formula & symmetry & method & V/N [Å³/atom] \\
\hline
tetragonal Sc$_{3}$HfZn$_{4}$ intermetallic & P4/mmm & PBEsol & 17.8 \\